We ran r2SCAN on LiHSeO3 in P212121 and found that its frequency ω of the strongest infrared-active mode is 2864 1/cm, its band strength A of the most intense IR absorption is 1610 km/mol, its total infrared intensity is 5092 km/mol and its ωLO,max is 2966 1/cm. We ran r2SCAN on triclinic SrAl2(P2O7)2 in P-1, #2 and found that its frequency ω of the strongest infrared-active mode is 1015 1/cm, its band strength A of the most intense IR absorption is 1756 km/mol, its total infrared intensity is 15756 km/mol and its ωLO,max is 1308 1/cm. When monoclinic B2S2O9 in C2, #5 is calculated with r2SCAN+rVV10 and r2SCAN, the frequency ω of the strongest infrared-active mode is 851 1/cm, the band strength A of the most intense IR absorption is 2206 km/mol, the total infrared intensity is 11542 km/mol and the ωLO,max is 1456 1/cm. When monoclinic CsAg3S2 in C2/m, #12 is calculated with r2SCAN, the frequency ω of the strongest infrared-active mode is 140 1/cm, the band strength A of the most intense IR absorption is 397 km/mol, the total infrared intensity is 1009 km/mol and the ωLO,max is 266 1/cm. When rhombohedral SrTi4(AsO4)6 in R-3, #148 is calculated with r2SCAN, the frequency ω of the strongest infrared-active mode is 787 1/cm, the band strength A of the most intense IR absorption is 11533 km/mol, the total infrared intensity is 45674 km/mol and the ωLO,max is 1031 1/cm. We ran r2SCAN+rVV10 and r2SCAN on BaMg2Sb2 in P-3m1 and found that its frequency ω of the strongest infrared-active mode is 212 1/cm, its band strength A of the most intense IR absorption is 785 km/mol, its total infrared intensity is 1332 km/mol and its ωLO,max is 265 1/cm. We ran r2SCAN+rVV10 and r2SCAN on triclinic Sr(OH)Cl·4H2O in P-1, #2 and found that its frequency ω of the strongest infrared-active mode is 2650 1/cm, its band strength A of the most intense IR absorption is 5014 km/mol, its total infrared intensity is 17268 km/mol and its ωLO,max is 3717 1/cm. We ran r2SCAN on monoclinic Ba(IO3)2·H2O in C2/c, #15 and found that its frequency ω of the strongest infrared-active mode is 3581 1/cm, its band strength A of the most intense IR absorption is 1627 km/mol, its total infrared intensity is 6715 km/mol and its ωLO,max is 3600 1/cm. When cubic MgRh2Se4 in Fd-3m, #227 is calculated with r2SCAN, the frequency ω of the strongest infrared-active mode is 277 1/cm, the band strength A of the most intense IR absorption is 537 km/mol, the total infrared intensity is 628 km/mol and the ωLO,max is 286 1/cm. We ran r2SCAN+U and HSE06 on Ca5Co2Sc2O12 in C2 and found that its frequency ω of the strongest infrared-active mode is 366 1/cm, its band strength A of the most intense IR absorption is 3122 km/mol, its total infrared intensity is 15719 km/mol and its ωLO,max is 690 1/cm. We ran r2SCAN on Ba4Ti3O10 in Fmm2 and found that its frequency ω of the strongest infrared-active mode is 226 1/cm, its band strength A of the most intense IR absorption is 4207 km/mol, its total infrared intensity is 24932 km/mol and its ωLO,max is 675 1/cm. When trigonal La6Al2SiS14 in P3, #143 is calculated with r2SCAN, the frequency ω of the strongest infrared-active mode is 261 1/cm, the band strength A of the most intense IR absorption is 1859 km/mol, the total infrared intensity is 12572 km/mol and the ωLO,max is 554 1/cm. When LaCuFeO4(O2) in P1 is calculated with r2SCAN+U and HSE06, the frequency ω of the strongest infrared-active mode is 557 1/cm, the band strength A of the most intense IR absorption is 990 km/mol, the total infrared intensity is 5270 km/mol and the ωLO,max is 1192 1/cm. When InGa7As8 in F-43m is calculated with r2SCAN, the frequency ω of the strongest infrared-active mode is 259 1/cm, the band strength A of the most intense IR absorption is 2924 km/mol, the total infrared intensity is 3111 km/mol and the ωLO,max is 280 1/cm. When NdSF in P4/nmm is calculated with r2SCAN, the frequency ω of the strongest infrared-active mode is 205 1/cm, the band strength A of the most intense IR absorption is 883 km/mol, the total infrared intensity is 1334 km/mol and the ωLO,max is 409 1/cm. When cubic CsCdCl3 in Pm-3m is calculated with r2SCAN+rVV10 and r2SCAN, the frequency ω of the strongest infrared-active mode is 246 1/cm, the band strength A of the most intense IR absorption is 387 km/mol, the total infrared intensity is 749 km/mol and the ωLO,max is 280 1/cm. We ran r2SCAN+U and HSE06 on Gd5V2O12 in C2 and found that its frequency ω of the strongest infrared-active mode is 282 1/cm, its band strength A of the most intense IR absorption is 3580 km/mol, its total infrared intensity is 19533 km/mol and its ωLO,max is 775 1/cm. When La3NiAlS7 in P63 is calculated with r2SCAN and HSE06, the frequency ω of the strongest infrared-active mode is 261 1/cm, the band strength A of the most intense IR absorption is 1011 km/mol, the total infrared intensity is 5895 km/mol and the ωLO,max is 493 1/cm. We ran r2SCAN on rhombohedral CaBi2SnO6 in R3, #146 and found that its frequency ω of the strongest infrared-active mode is 287 1/cm, its band strength A of the most intense IR absorption is 1725 km/mol, its total infrared intensity is 9335 km/mol and its ωLO,max is 622 1/cm. When Ca3Mo2O7 in Cc is calculated with r2SCAN+U and HSE06, the frequency ω of the strongest infrared-active mode is 515 1/cm, the band strength A of the most intense IR absorption is 2063 km/mol, the total infrared intensity is 13714 km/mol and the ωLO,max is 742 1/cm. When orthorhombic K3PO4 in Pnma, #62 is calculated with r2SCAN, the frequency ω of the strongest infrared-active mode is 1009 1/cm, the band strength A of the most intense IR absorption is 755 km/mol, the total infrared intensity is 3265 km/mol and the ωLO,max is 1071 1/cm. We ran r2SCAN+rVV10 and r2SCAN on tetragonal Al2TeS2 in I41md, #109 and found that its frequency ω of the strongest infrared-active mode is 359 1/cm, its band strength A of the most intense IR absorption is 1183 km/mol, its total infrared intensity is 1998 km/mol and its ωLO,max is 503 1/cm. When triclinic MnN2S2 in P-1, #2 is calculated with r2SCAN+rVV10 and PBEsol+U, the frequency ω of the strongest infrared-active mode is 282 1/cm, the band strength A of the most intense IR absorption is 868 km/mol, the total infrared intensity is 1547 km/mol and the ωLO,max is 2401 1/cm. We ran r2SCAN on β-HfMo2O8 in C2/c, #15 and found that its frequency ω of the strongest infrared-active mode is 561 1/cm, its band strength A of the most intense IR absorption is 2914 km/mol, its total infrared intensity is 11402 km/mol and its ωLO,max is 1023 1/cm. We ran PBEsol+U on Fe2P2O7 in P-1 and found that its frequency ω of the strongest infrared-active mode is 1046 1/cm, its band strength A of the most intense IR absorption is 2238 km/mol, its total infrared intensity is 9119 km/mol and its ωLO,max is 1185 1/cm. When half-Heusler ScRhTe is calculated with r2SCAN, the frequency ω of the strongest infrared-active mode is 224 1/cm, the band strength A of the most intense IR absorption is 576 km/mol, the total infrared intensity is 790 km/mol and the ωLO,max is 249 1/cm. We ran r2SCAN+rVV10 and r2SCAN on rhombohedral Ca3Sb2Te2S4 in R-3m, #166 and found that its frequency ω of the strongest infrared-active mode is 224 1/cm, its band strength A of the most intense IR absorption is 1990 km/mol, its total infrared intensity is 7072 km/mol and its ωLO,max is 335 1/cm. We ran r2SCAN+U and HSE06 on monoclinic SrSnVO5 in C2/c, #15 and found that its frequency ω of the strongest infrared-active mode is 705 1/cm, its band strength A of the most intense IR absorption is 1367 km/mol, its total infrared intensity is 7193 km/mol and its ωLO,max is 841 1/cm. We ran r2SCAN on triclinic La5Y11O24 in P1, #1 and found that its frequency ω of the strongest infrared-active mode is 280 1/cm, its band strength A of the most intense IR absorption is 2985 km/mol, its total infrared intensity is 34781 km/mol and its ωLO,max is 595 1/cm. We ran r2SCAN on monoclinic SrAg2SiSe2S2 in C2, #5 and found that its frequency ω of the strongest infrared-active mode is 473 1/cm, its band strength A of the most intense IR absorption is 521 km/mol, its total infrared intensity is 2176 km/mol and its ωLO,max is 532 1/cm. We ran r2SCAN on monoclinic Y5ScN6 in C2/m, #12 and found that its frequency ω of the strongest infrared-active mode is 117 1/cm, its band strength A of the most intense IR absorption is 4339 km/mol, its total infrared intensity is 27099 km/mol and its ωLO,max is 575 1/cm. We ran r2SCAN+rVV10 and PBEsol+U on AgCrP2Se6 in C2 and found that its frequency ω of the strongest infrared-active mode is 428 1/cm, its band strength A of the most intense IR absorption is 421 km/mol, its total infrared intensity is 1339 km/mol and its ωLO,max is 495 1/cm.